First-principles data

Fe2NiSi in P4/mmm by HSE06 hybrid DFT -> calculated energy gap 0.0 eV
Ti3NiC in Cmcm by r2SCAN meta-GGA -> average volume per atom 13 Å³/atom
NiCo2Se4 in Fd-3m by HSE06 hybrid DFT -> calculated energy gap 0.0 eV
Zn2Fe3RhO8 in R-3m by r²SCAN+U -> modulus of elasticity in shear 67.1 GPa, Young's modulus of elasticity 180 GPa, negative ratio of transverse to axial strain 0.34, density 5.81 g/cm^3, bulk modulus −V(∂P/∂V) 189 GPa, universal anisotropy factor A_U 0.27